First-principles data

With r2SCAN, we obtain for the (100) facet of triclinic BaI₄ (P1̄) (17.2 Å thick film) a valence band maximum below the vacuum level of 6.25 eV.